Computed values

DFT (r2SCAN) predicts that an arsenic–hydrogen defect pair (As_Ga–H_i) in ZB gallium(III) arsenide (charge +1, atom: As with 4 As at 2.48 to 3.05 Å, part of the defect) has a Bader charge of As (ground state) of 0.09 e and a change in the Bader charge of As (from the perfect crystal) of 0.76 e.